formula; system; functional; remark; result
vacancy on the Ga site near the interface of SiO2 on both polar surfaces of Al0.25Ga0.75N; 1.2 Å into the Al0.25Ga0.75N from interface 2, the N face, (000-1), of Al0.25Ga0.75N against SiO2, at a site bonded to 4 N; TASK; "one site in one model; includes a wider rearrangement of the stack; not converged with the cell's size; the same calculation in HSE06 missed its lab check"; effective correlation energy U_eff at charge state +1 -0.35 eV
O vacancy in the vicinity of the a-SiO2/a-ZrO2 interface; 4.7 Å into the amorphous ZrO2 from interface 2, at a site bonded to 2 Zr; hybrid DFT (HSE06); "one site in one model; includes a wider rearrangement of the stack; not converged with the cell's size; an unsure charge correction; a lower structure may be missing; this method missed its lab check"; effective correlation energy U_eff at charge state +1 -0.27 eV
O interstitial near the Al2O3/4H-SiC(0001) interface; 0.4 Å into the amorphous Al2O3 from interface 2, the C face, (000-1), of 4H-SiC against Al2O3, bonded to 1 C + 2 Si at charge +2, bonded to 1 Al + 1 C at charge -2; TASK; "one site in one model; includes a wider rearrangement of the stack; involves a charge that breaks a bond of the interface's own; not converged with the cell's size; the same calculation in HSE06 missed its lab check"; "effective correlation energy U_eff at charge state 0 1.25 eV; effective correlation energy U_eff at charge state -1 -0.33 eV"
P_In defect near the interface between Al2O3 and In-terminated InP(001); 0.4 Å into the InP from interface 1, the upper cation-terminated (001) face of InP against Al2O3, at a site bonded to 3 O + 2 P; hybrid DFT (HSE06); "one site in one model; includes a wider rearrangement of the stack; a charge may be bound only by the small cell; this method missed its lab check"; effective correlation energy U_eff at charge state +1 -1.18 eV
vacancy on the Ga site near the interface of SiO2 on both polar surfaces of GaN; 3.9 Å into the GaN from interface 2, the N face, (000-1), of GaN against SiO2, at a site bonded to 4 N; DFT (r2SCAN); "one site in one model; the defect moves or rebonds away from this site; the same calculation in HSE06 missed its lab check"; effective correlation energy U_eff at charge state 0 0.80 eV
a C vacancy near the interface of nitrided SiO2 on the polar faces of 4H-SiC; 3.2 Å into the 4H-SiC from interface 2, the C face, (000-1), of 4H-SiC against nitrided SiO2, at a site bonded to 4 Si; HISS; "one site in one model; includes a wider rearrangement of the stack; the carrier is trapped on other atoms nearby; involves a charge that breaks a bond of the interface's own; not converged with the cell's size; the same calculation in HSE06 missed its lab check"; effective correlation energy U_eff at charge state +1 0.33 eV
interstitial O near the interface of orthorhombic Hf0.5Zr0.5O2(100) on amorphous SiO2; 4.8 Å into the amorphous SiO2 from interface 1, bonded to 2 Si at charge 0, bonded to 2 Si at charge -2; hybrid DFT (HSE06); "one site in one model; the defect moves or rebonds away from this site; its depth differs with its charge; this method missed its lab check"; effective correlation energy U_eff at charge state -1 -0.27 eV
interstitial H near the interface of nitrided SiO2 on Si0.75Ge0.25(110) strained to Si; 5.1 Å into the amorphous SiO2 from interface 2, bonded to 1 O at charge +1, bonded to 1 Si at charge -1; TASK; "one site in one model; its depth differs with its charge; the same calculation in HSE06 missed its lab check"; effective correlation energy U_eff at charge state 0 -1.69 eV
Si on Ga's site near the interface of amorphous Al2O3 on amorphous InGaZnO4; 0.3 Å into the amorphous InGaZnO4 from interface 2, at a site bonded to 5 O; HISS; "one site in one model; involves a charge at which the stack's own anions bond to each other; not converged with the cell's size; an unsure charge correction; the same calculation in HSE06 missed its lab check"; effective correlation energy U_eff at charge state +2 -0.77 eV
O-site N near the a-HfO2/a-In3GaZn2O8 interface; 0.5 Å into the amorphous In3GaZn2O8 from interface 1, at a site bonded to 1 Ga + 1 Hf + 1 Zn; DFT (r2SCAN); "one site in one model; includes a wider rearrangement of the stack; the same calculation in HSE06 missed its lab check"; effective correlation energy U_eff at charge state 0 0.86 eV
H_i near the interface of In0.5Ga0.5As grown pseudomorphically on InP(001); 7.0 Å into the InP from interface 1, bonded to 1 P at charge +1, bonded to 1 In at charge -1; TASK; "one site in one model; its depth differs with its charge; the same calculation in HSE06 missed its lab check"; effective correlation energy U_eff at charge state 0 -0.73 eV
N_O near the Al2O3/Al0.25Ga0.75N(0001) interface; 1.0 Å into the amorphous Al2O3 from interface 1, the Ga face, (0001), of Al0.25Ga0.75N against Al2O3, at a site bonded to 2 Al + 1 Ga; HISS; "one site in one model; not converged with the cell's size; the same calculation in HSE06 missed its lab check"; effective correlation energy U_eff at charge state 0 1.80 eV